Calculations on monoclinic ordered Mg0.5Zn1.5AgF5 (Cm, no. 8) with DFT-LDA yield an alloy formation enthalpy from the Cmcm parent compounds Mg2AgF5 and Zn2AgF5 of 0.096 meV/atom.